First-principles data

With hybrid DFT (HSE06), we obtain for Cu2MgSrSi2 [C2/m, no. 12] a density of states within about 0.4 eV of the Fermi level of 0.341 states/eV per atom.
Calculations on a Ru atom occupying a Co lattice site in Co3Ti3Ge2Si [P-62m, no. 189] (doped with 16.7% ruthenium) with DFT (r2SCAN) (remark: doubtful) yield a density of states within about 0.4 eV of the Fermi level of 0.577 states/eV per atom, a spin polarisation near the Fermi level of -3.75 %, a net spin moment of the cell of 0.913 μB and a largest spin moment on one atom of 0.867 μB.
Calculations on a neutral Ag-on-In antisite (site 1 of 2) in AgIn [P6/mmm] (36-atom cell) with DFT-PBEsol yield a density of states within about 0.4 eV of the Fermi level of 0.349 states/eV per atom.
Calculations on a Cr atom occupying a Ge lattice site in Ni2Ge (dinickel germanide) [P63/mmc, no. 194] (doped with 16.7% chromium) with PBEsol+SOC yield a density of states within about 0.4 eV of the Fermi level of 0.738 states/eV per atom, a net spin moment of the cell of 3.14 μB, a largest spin moment on one atom of 2.625 μB and a largest orbital moment on one atom, in size of 0.012 μB.